Computed values

At the LAK ΔSCF on r²SCAN geometries level, the O atom (of those within 4 Å) whose 1s level changes most at an O vacancy (charge +2) in amorphous In-Ga-Zn oxide (In:Ga:Zn = 1:4:1) (remark: not checked against measurements; a learned potential made the glass; some sites include a lasting rearrangement of the glass) shows a 1-sigma scatter of the oxygen 1s core-electron binding energy shift (ΔCEBE) across 8 sites of 0.60 eV. According to r²SCAN, polar orthorhombic (Pca21) HfO2 with Gd on 3.12% of the cation sites and Nb on 3.12% of the cation sites (stress-free, one quasi-random Hf30GdNbO64 cell) (remark: not checked against measurements) has an a lattice parameter of 5.256 Å, a b lattice parameter of 5.039 Å and a lattice constant c of 5.068 Å. At the CCSD(T)//ωB97X-D3(BJ) level, the gas-phase ion-pair formation e⁻ + SnH3(SiH3) → SnH2(SiH3)⁺ + H⁻ + e⁻ (remark: not checked against measurements) shows a thermochemical threshold E$_{th}$(0 K) of 9.62 eV. At the B3LYP-D4/C-PCM with no outer waters level, aqueous-phase [Zn(H$_{3}$SiO$_{4}$)(H$_{2}$O)$_{5}$]+ (octahedral, singlet, ligand bound by 1 O, protonated at O ×3; ligand, in any protonation state: silicate) shows a r(O–H) for the most positive H of 0.971 Å, a zero point energy E$_{ZP}$ of 447.2 kJ mol⁻¹ and a number of atoms coordinated to Zn of 6. According to LDA on r²SCAN+rVV10 geometries, a free-standing (001) film of 8 cation layers cut from polar orthorhombic (Pca21) Hf0.5Zr0.5O2 (polar axis c, Hf and Zr in alternate planes, with 2 × (O replaced by 2 F) on each face per 26 Å² cell, faces named by its polarization as cut) (remark: not checked against measurements; the film left that phase as it relaxed, and what it became depends on the search; rough, as the bare film leaves this phase) has a ΔE$_{rxn}$ per O exchanged for 2 F (clean-slab reference, HF consumed, H$_{2}$O formed, negative if favored) of -2.998 eV. According to scalar-relativistic CCSD(T), a free pair of neutral platinum and mercury atoms (pair energy minus the sum of the isolated-atom energies, lowest state found) (remark: not checked against measurements; lacks spin-orbit coupling, which matters here) has a pair potential V(r) at r = 1.2 Å of 152.1 eV, a pair potential V(r) at r = 1.3 Å of 98.88 eV, a pair potential V(r) at r = 1.4 Å of 64.12 eV, a pair potential V(r) at r = 1.5 Å of 41.32 eV, a pair potential V(r) at r = 1.6 Å of 26.27 eV and a pair potential V(r) at r = 1.8 Å of 9.779 eV. According to LAK on r²SCAN geometries, a Zn atom (bonded to 5 O; to 4 O without the defect; 2.66 Å from the defect) at interstitial H (charge -1; as a hydroxyl; nearest metals In at 2.6 Å, In at 2.6 Å, Zn at 2.7 Å, In at 2.8 Å and In at 2.8 Å) in amorphous 4:1:1 indium-gallium-zinc oxide (remark: such values missed their lab check; a learned potential made the glass; metals trap two of the electrons, and in HSE06 such forms are almost never as stable as charge +1) has a ⁶⁷Zn C_Q of 30.5 MHz. At the rev-vdW-DF2//PBE0-D3(BJ) level, the gas-phase reaction Pt(MeCp)(CH3)3 → Pt(MeCp)(CH3) + C2H6 (remark: not checked against measurements; a ground state's spin is unsure) shows a Δ$_{r}$H(298 K) of 83.0 kJ mol⁻¹. At the RPBE level, germanium diffusion along the Σ5 (210)[001] symmetric tilt grain boundary in fcc copper (remark: the same calculation in r2SCAN missed its lab check) shows a relative stability of substitutional Ge (energy above the lowest-energy Ge state there) of 0.00 eV, an excess energy of the Ge_Cu–V_Cu defect complex over the most favorable Ge state there of 0.35 eV and an excess energy of interstitial or interstitialcy Ge over the most favorable Ge state there of 0.25 eV. According to r²SCAN, wurtzite AlN with Lu on 33.3% of the cation sites ((0001) film at -1% biaxial strain, one quasi-random Al32Lu16N48 cell, single domain) (remark: the same calculation in r2SCAN+rVV10 missed its lab check) has an effective piezoelectric coefficient d$_{33}$,f of a clamped film along the film normal of 7.27 pm/V. At the HSE06 ΔSCF on r²SCAN+rVV10 geometries level, a surface Al atom (bonded to 3 N, and to O of the adsorbate; 0.1 Å above the adsorbate-free surface's top heavy atom; one of 2 alike) beside reacted H2O2 (split into O2 (on Al) and 2 × H (on N)) on bare AlN(10-10) (coverage 1.08 per nm²) (remark: its lab check passed, but had no case like this; other products may be lower) shows an Al 2p3/2 core-level shift with respect to the substrate line of 0.30 eV. At the ωB97M-V//ωB97X-D3(BJ) level, gaseous Htfac (name: trifluoroacetylacetone (enol)) shows a C(2p) character of the hole left by vertical ionisation of 60 %, an O(2p) character of the hole left by vertical ionisation of 35 % and an rms radius of the hole orbital for vertical ionization of 1.6 Å. According to r²SCAN, the point defect $\mathrm{W_{Ga}}$ in rhombohedral indium gallium zinc oxide (No. 160) has a shortest W–O separation, defect charge +3 of 1.83 Å, a W displacement from the ideal lattice site, charge state +3 of 0.00 Å, a shortest W–O separation, defect charge +2 of 1.83 Å and a W displacement from the ideal lattice site, charge state +2 of 0.08 Å. At the HSE06 on r²SCAN+rVV10 geometries level, wurtzite GaN with Mg on 16.7% of the cation sites and Zr on 16.7% of the cation sites ((0001) film at +2% biaxial strain, one quasi-random Ga32Mg8Zr8N48 cell) (remark: this method missed its lab check) shows a theoretical E$_{g}$ (counting any defect levels) of 2.80 eV. According to TASK, oxygen vacancy with incorporated nitrogen near the interface between amorphous HfO$_{2}$ and the amorphous InGaZn$_{4}$O$_{7}$ beneath it (2.7 Å into the a-InGaZn$_{4}$O$_{7}$ from interface 1) (remark: one site in one model; a metastable level in HSE06; includes a wider rearrangement of the stack; the same calculation in HSE06 missed its lab check) has an ε(+2/+1) − E$_{VBM}$, a-InGaZn$_{4}$O$_{7}$ of 1.12 eV. At the HSE06 level, V_O near the a-HfO$_{2}$/a-In$_{3}$GaZn$_{2}$O$_{8}$ interface (d = 2.8 Å from interface 2 into a-In$_{3}$GaZn$_{2}$O$_{8}$, first shell 3 In / 1 Zn) (remark: one site in one model; a metastable level; the glass itself may hold the carrier; this method missed its lab check; includes rebonding) shows an E − E$_{V}$ of amorphous In$_{3}$GaZn$_{2}$O$_{8}$ for the vertical +1 → 0 transition of 2.95 eV, an E(q = 0, geometry of q = +1) − E(q = 0, relaxed geometry) of 0.84 eV, an E − E$_{V}$ of amorphous In$_{3}$GaZn$_{2}$O$_{8}$ for the vertical 0 → +1 transition of 1.04 eV, an E(q = +1, geometry of q = 0) − E(q = +1, relaxed geometry) of 1.07 eV and a mass-weighted displacement ΔQ between charge states +1 and 0 of 10.6 amu^½ Å. At the r²SCAN+rVV10 on rescaled rev-vdW-DF2 geometries level, subsurface interstitial F in stepped Mo(321) (F coverage 5.4 atoms/nm² (3 per cell), most weakly bound atom at its most stable site 2.15–4.3 Å below the surface, the rest staying adsorbed) (remark: the same calculation in rev-vdW-DF2 missed its lab check on pure metals) shows a relative energy (on-surface fluorine taken as zero) of 6.08 eV. At the r²SCAN-D4//ωB97X-D3(BJ) level, gaseous Ta(NEtMe)3⁻ (doublet, anion of: tris(ethylmethylamido)tantalum) (remark: the ion is at best metastable) shows a ΔE$_{elec}$ (quartet − doublet) of 0.31 eV. At the RPBE//r²SCAN+rVV10 level, the etch step *PtO + *O → PtO2(g) (the Pt is an adatom, and takes O from the terrace) on (111) surface of platinum carrying 0.9 O per nm² on the terrace (surface unit cell of 1.07 nm²) (remark: not checked against measurements; its electronic state is in doubt) shows an activation barrier of 0.65 eV, a reverse reaction barrier with the products still adsorbed of 0.35 eV and an overall barrier height with desorption, max(E$_{j}$ − E$_{i}$) for state j after state i of 1.27 eV. According to RPBE//rev-vdW-DF2, cleavage of POF$_{3}$* into PF$_{3}$* and O* on Ir(111) with 2.9 PF$_{3}$ per nm² preadsorbed (1.03 nm² surface supercell) has a reverse E$_{a}$ relative to isolated adsorbed products of 0.84 eV and a difference in gas-referenced transition-state energy between the covered and clean surfaces (covered − clean) of 0.06 eV. At the r²SCAN on r²SCAN+rVV10 geometries level, the reaction Hf-O + H2 → Hf-H + H-O of one molecule with one Hf-O bond in HfSiO$_{4}$ in the amorphous state (for a single typical 2.07 Å bond, target Hf 6-fold coordinated by O, leaving O attached to 1 Si and 2 Hf at 100° and 141° to the bond) (remark: not checked against measurements; a learned potential made the glass; the search is unsure in glasses with a metal) shows a pre-reactive complex energy relative to the separated reactants (free molecule and empty glass) of 0.28 eV. At the PBEsol on rescaled r²SCAN geometries level, the Ru-F pair (Ru on Al's site and F off-centre on a vacant Al site) in Al (Fm-3m) (108-site supercell, 4.46 Å apart, on lattice sites 4.88 Å apart, sharing 1 host neighbour, F beside 3 Al) (remark: the same calculation in r2SCAN missed its lab check on indium's pairs in Cu and Ag; takes r2SCAN's k-mesh correction, which is too large for this functional; may include binding to the vacancy beside F; may not be converged with the k-mesh) shows a pair binding energy (positive when binding is favorable) of 0.094 eV. According to ωB97M-V//ωB97X-D3(BJ), neutral THF loss from gaseous Ru(CO)$_{3}$(thf) upon electron attachment to give Ru(CO)$_{3}$⁻ (thf: tetrahydrofuran) (remark: not checked against measurements) has a thermochemical threshold E$_{th}$(0 K) of -0.36 eV. At the r²SCAN+SOC + Boltzmann transport with a constant mean free path level, ZrRhGa (P-62m) (r2SCAN structure) (remark: not checked against measurements) shows a three-axis average of the transverse orbital MR at a field-mean free path product of 100 T nm of 1.4 %, a three-axis average of the transverse orbital MR at a field-mean free path product of 1000 T nm of 43 %, a longitudinal orbital MR (three-axis average, field × mean free path = 100 T nm) of 0.50 % and a longitudinal orbital MR (three-axis average, field × mean free path = 1000 T nm) of 12 %.